the gas-phase protolysis TiBr2Cl2 + HCl → TiBrCl3 + HBr | r2SCAN-D4//ωB97X-D3(BJ) (remark: the same calculation in ωB97M-V missed its lab check on transition metals' reaction enthalpies) | molar reaction enthalpy Δ$_{r}$H at T = 298 K: -0.1 kJ/mol
gas-phase ligand exchange Sb(N(CH3)2)3 + AlCl3 → Sb(N(CH3)2)2Cl + Al(N(CH3)2)Cl2 | PBE0-D3(BJ)//ωB97X-D3(BJ) (remark: not checked against measurements) | molar reaction enthalpy Δ$_{r}$H at T = 298 K: -33.6 kJ/mol
the gas-phase protolysis VOCl3 + HN(CH3)2 → VO(N(CH3)2)Cl2 + HCl | CCSD(T)//ωB97X-D3(BJ) (remark: the same calculation in ωB97M-V missed its lab check on transition metals' reaction enthalpies) | molar reaction enthalpy Δ$_{r}$H at T = 298 K: -35.7 kJ/mol
gas-phase oxidative addition of H$_{2}$S to W(CO)$_{5}$ to form WH(SH)(CO)$_{5}$ | ωB97M-V//ωB97X-D3(BJ) (remark: this method missed its lab check on transition metals' reaction enthalpies; the path may end in a higher isomer of the product) | molar reaction enthalpy Δ$_{r}$H at T = 298 K: -91.8 kJ/mol | Gibbs free energy of reaction at 100 °C and 1 bar: -39.7 kJ/mol | Gibbs free energy of reaction at 200 °C and 1 bar: -25.7 kJ/mol | Gibbs free energy of reaction at 300 °C and 1 bar: -12.0 kJ/mol | Gibbs free energy of reaction at 400 °C and 1 bar: 1.5 kJ/mol
gas-phase formation of AlI$_{3}$ and C$_{2}$H$_{6}$ from Al(C$_{2}$H$_{5}$)I$_{2}$ and HI by protonolysis | PBE0-D3(BJ)//ωB97X-D3(BJ) | molar reaction enthalpy Δ$_{r}$H at T = 298 K: -138.7 kJ/mol
the gas-phase oxidative addition CoCl2 + Si2H6 → Co(SiH3)2Cl2 | PBE0-D3(BJ)//ωB97X-D3(BJ) (remark: the same calculation in ωB97M-V missed its lab check on transition metals' reaction enthalpies; a species has a lower, rearranged form; the bond is only partly broken in the product; a species is a high-lying doublet, not what would really form) | molar reaction enthalpy Δ$_{r}$H at T = 298 K: 50.2 kJ/mol
protonolysis reaction InF$_{3}$ + HN(CH$_{3}$)$_{2}$ → In(N(CH$_{3}$)$_{2}$)F$_{2}$ + HF in the gas phase | ωB97M-V//ωB97X-D3(BJ) | molar reaction enthalpy Δ$_{r}$H at T = 298 K: 28.6 kJ/mol | Gibbs free energy of reaction at 100 °C and 1 bar: 34.6 kJ/mol | Gibbs free energy of reaction at 200 °C and 1 bar: 36.7 kJ/mol | Gibbs free energy of reaction at 300 °C and 1 bar: 38.9 kJ/mol | Gibbs free energy of reaction at 400 °C and 1 bar: 40.9 kJ/mol
gas-phase abstraction Si(CH3)3(N(CH3)2) + F → Si(CH2)(CH3)2(N(CH3)2) + HF | CCSD(T)//ωB97X-D3(BJ) | molar reaction enthalpy Δ$_{r}$H at T = 298 K: -145.1 kJ/mol